Simulation summary

PBEsol gives Ag2CuIn (P4/mmm, tetragonal) a density of states within about 0.2 eV of the Fermi level of 0.288 states/eV per atom, a mean Fermi velocity of 11.54 10⁵ m/s, a shear modulus (Hill average) of 26.25 GPa, a Young's modulus (Hill average) of 73.02 GPa, an elastic constant C11 of 129.4 GPa and an elastic constant C12 of 119.8 GPa.
LDA gives WHfCSi (R3m, rhombohedral) (remark: doubtful) a density of states within about 0.2 eV of the Fermi level of 0.297 states/eV per atom.
LDA gives PbMn4SeTe4 (R3m, rhombohedral) a density of states within about 0.2 eV of the Fermi level of 0.518 states/eV per atom, a spin polarisation near the Fermi level of -60.68 % and a largest spin moment on one atom of 4.794 μB.
PW91 predicts that TiAl2 (Fm-3m, cubic) (remark: doubtful) has a density of states within about 0.2 eV of the Fermi level of 0.666 states/eV per atom.
PBEsol predicts that Ge2SbGaTe5 (P3m1) (at 4 GPa) has a density of states within about 0.2 eV of the Fermi level of 0.282 states/eV per atom.
r2SCAN predicts that NbW2Mo (Pm, monoclinic) has a density of states within about 0.2 eV of the Fermi level of 0.390 states/eV per atom and a mean Fermi velocity of 7.786 10⁵ m/s.
LAK predicts that TaSn2S6 (P-3m1, trigonal) has a density of states within about 0.2 eV of the Fermi level of 0.245 states/eV per atom.
PBEsol predicts that VNbO4 (P-4m2, tetragonal) has a density of states within about 0.2 eV of the Fermi level of 0.324 states/eV per atom, a spin polarisation near the Fermi level of 86.60 % and a largest spin moment on one atom of 1.403 μB.
LAK gives Hf2CoPt3Si4 (P-4m2, tetragonal) (+4.5% biaxial strain in the (001) plane) a density of states within about 0.2 eV of the Fermi level of 0.430 states/eV per atom, a spin polarisation near the Fermi level of -3.63 % and a largest spin moment on one atom of 1.548 μB.
optB88-vdW predicts that Fe3NiB4 (Pm, monoclinic) has a density of states within about 0.2 eV of the Fermi level of 0.594 states/eV per atom, a spin polarisation near the Fermi level of -63.59 % and a largest spin moment on one atom of 0.968 μB.
PBEsol predicts that 1T-TaS2 (P-3m1) (+0.5% uniaxial strain along [1-100]) has a density of states within about 0.2 eV of the Fermi level of 0.475 states/eV per atom and a mean Fermi velocity of 5.516 10⁵ m/s.
revPBE gives cubic VN a density of states within about 0.2 eV of the Fermi level of 0.877 states/eV per atom and a mean Fermi velocity of 4.160 10⁵ m/s.
LDA gives Ti4ZnGaC2 (P-6m2) a density of states within about 0.2 eV of the Fermi level of 0.609 states/eV per atom.
PBEsol gives Hf5CN4 (R-3m, rhombohedral) (-1.6% biaxial strain in the (0001) plane) a density of states within about 0.2 eV of the Fermi level of 0.263 states/eV per atom, an energy relative to the unstrained cell of 9.545 meV/atom and a mean in-plane stress, positive in tension of -8.405 GPa.
PBEsol gives NiCu2Hg (P4/mmm, tetragonal) a density of states within about 0.2 eV of the Fermi level of 0.310 states/eV per atom and a mean Fermi velocity of 5.607 10⁵ m/s.
PBE gives NbAl2 (Fm-3m, cubic) (remark: doubtful) a density of states within about 0.2 eV of the Fermi level of 1.109 states/eV per atom.
PBEsol predicts that PdAuSn8 (C222, orthorhombic) (-2.25% biaxial strain in the (001) plane) has a density of states within about 0.2 eV of the Fermi level of 0.361 states/eV per atom and a mean in-plane stress, positive in tension of -3.341 GPa.
PBEsol gives Fe5Ni (Cmmm, orthorhombic) (at 7.5 GPa) a density of states within about 0.2 eV of the Fermi level of 1.136 states/eV per atom, a spin polarisation near the Fermi level of -22.89 % and a largest spin moment on one atom of 2.502 μB.
PBE predicts that Li4Au2GaPb (R3m, rhombohedral) (-2% biaxial strain in the (10-10) plane) has a density of states within about 0.2 eV of the Fermi level of 0.286 states/eV per atom, an energy relative to the unstrained cell of 3.740 meV/atom and a mean in-plane stress, positive in tension of -1.633 GPa.
GFN1-xTB (tight binding) gives NaTi3Se6 (P-3m1) (remark: doubtful: it relaxed to a cell whose proportions differ from the given one's by over 8%) a density of states within about 0.2 eV of the Fermi level of 1.421 states/eV per atom, an elastic constant C11 of 84.57 GPa, an elastic constant C12 of 19.21 GPa, an elastic constant C13 of 22.53 GPa, an elastic constant C33 of 96.28 GPa and an elastic constant C44 of -27.68 GPa.
RPBE gives a 2D slab of Mo2VS4Se2 a density of states within about 0.2 eV of the Fermi level of 0.453 states/eV per atom.
PBEsol gives SnV3Ge4 (P-43m, cubic) (on the lattice of SnSi3Ge4) a density of states within about 0.2 eV of the Fermi level of 1.050 states/eV per atom, a spin polarisation near the Fermi level of 81.20 % and a largest spin moment on one atom of 0.909 μB.
GFN1-xTB (tight binding) predicts that SnSi4C3Ge2 (P3m1, trigonal) (at 10 GPa) has a density of states within about 0.2 eV of the Fermi level of 0.122 states/eV per atom.
PBEsol predicts that ordered AuGa0.5Al1.5 (Pmmm, orthorhombic) (at 9 GPa) (remark: doubtful: it relaxed to a cell whose proportions differ from the given one's by over 8%) has a density of states within about 0.2 eV of the Fermi level of 0.318 states/eV per atom.
r2SCAN gives Co2AgCu2 (R-3m, rhombohedral) (+2.4% biaxial strain in the (0001) plane) a density of states within about 0.2 eV of the Fermi level of 0.548 states/eV per atom, a spin polarisation near the Fermi level of -51.59 %, a largest spin moment on one atom of 1.918 μB, an energy relative to the unstrained cell of 13.71 meV/atom and a mean in-plane stress, positive in tension of 6.886 GPa.
PBE+D4 gives SrCd2Ag (P4/mmm) (remark: doubtful) a density of states within about 0.2 eV of the Fermi level of 0.477 states/eV per atom.
PBEsol predicts that lithium-intercalated graphite (LiC6) (+3% biaxial strain in the (0001) plane) has a density of states within about 0.2 eV of the Fermi level of 0.162 states/eV per atom, an energy relative to the unstrained cell of 45.06 meV/atom and a mean in-plane stress, positive in tension of 28.80 GPa.
r2SCAN gives HfNbSe4 (R-3m, rhombohedral) (at 6 GPa) a density of states within about 0.2 eV of the Fermi level of 0.665 states/eV per atom.
non-SCC DFTB+LJ (tight binding) gives MoS2 (R-3m, rhombohedral) a density of states within about 0.2 eV of the Fermi level of 0.407 states/eV per atom and a mean Fermi velocity of 4.688 10⁵ m/s.
r2SCAN predicts that BaSiCO (P3m1) (on the lattice of EuSiCO) has a density of states within about 0.2 eV of the Fermi level of 0.896 states/eV per atom.
PBE gives LiAu3 (Pm-3m) (remark: doubtful) a density of states within about 0.2 eV of the Fermi level of 0.306 states/eV per atom and a mean Fermi velocity of 7.384 10⁵ m/s.
PBE+D3 predicts that a sheet of In2STe2 has a density of states within about 0.2 eV of the Fermi level of 0.303 states/eV per atom.